Q: What does r2SCAN give for the antimony-arsenic pair (Sb(Si)–As(Si)) in Si (charge 0) (remark: such values missed their lab check; one k-point can split like atoms by about 0.3 eV; the frozen core may make Si's shifts 10 to 20% too large)?
A: The ΔE_B(Si 2p) relative to the perfect crystal (initial state, mean of 3 atoms 2.6 Å from the defect centre) is 0.31 eV, the ΔE_B(Si 2p) relative to the perfect crystal (initial state, mean of 3 atoms 3.7 Å from the defect centre) is 0.11 eV, the ΔE_B(Si 2p) relative to the perfect crystal (initial state, mean of 2 atoms 3.9 Å from the defect centre) is 0.10 eV, the ΔE_B(Si 2p) relative to the perfect crystal (initial state, mean of 3 atoms 4.2 Å from the defect centre) is -0.06 eV, the ΔE_B(Si 2p) relative to the perfect crystal (initial state, mean of 3 atoms 4.8 Å from the defect centre) is -0.01 eV and the ΔE_B(Si 2p) relative to the perfect crystal (initial state, mean of 3 atoms 6.2 Å from the defect centre) is -0.15 eV.